Calculated properties

crystal	theory	remark	result
amorphous In_1Ga_1Zn_4O_x	r2SCAN meta-GGA	a learned potential made the glass	fraction of Ga atoms with coordination number 4 90 %; fraction of Ga atoms with coordination number 5 10 %
amorphous In-Ga-Zn oxide (In:Ga:Zn = 3:1:1)	r2SCAN meta-GGA	a learned potential made the glass	fraction of Ga atoms with coordination number 4 62 %; fraction of Ga atoms with coordination number 5 36 %; fraction of Ga atoms with coordination number 6 3 %
amorphous In_1Ga_2Zn_1O_x	r2SCAN meta-GGA	a learned potential made the glass	fraction of Ga atoms with coordination number 4 64 %; fraction of Ga atoms with coordination number 5 34 %; fraction of Ga atoms with coordination number 6 2 %
amorphous In_2Ga_1Zn_3O_x	r2SCAN meta-GGA	a learned potential made the glass	fraction of Ga atoms with coordination number 4 74 %; fraction of Ga atoms with coordination number 5 26 %